{"compound": "α-cristobalite SiO2(101) with 4.9 single silanols per nm²", "system": "band of the O-H stretch of weakly hydrogen-bonded OH bonded to Si (one mode per cell) at the reacting site after the step O-H* + SiMe2(NMe2)2 → O-SiMe2(NMe2)* + HNMe2, 1.6 nm² cell", "method": "rev-vdW-DF2", "remark": "such values missed their lab check in r2SCAN+rVV10; the product may have lower forms", "harmonic wavenumber [cm-1]": 3553}
{"compound": "clean Si(111)-2×2 with adatoms", "system": "band of the Si-Si stretch of SiH3 bonded to Si (mixed with the motion of the slab's own bonds; 2 modes per cell) at the reacting site after the step Si2H6(g) → SiH3* + SiH3* (at an adatom and the nearest rest atom (bare Si and bare Si)), 1.5 nm² surface cell", "method": "PBEsol", "remark": "the product may have lower forms; less sure, as it couples to atoms that were held", "harmonic wavenumber (intensity-weighted mean) [cm-1]": 467}